DFT results

Ir3FeRb2As4 (No. 21) by DFT-PBEsol => v_t (polycrystal) 2.053 km s⁻¹, elastic-constant Debye temperature T_D 242.9 K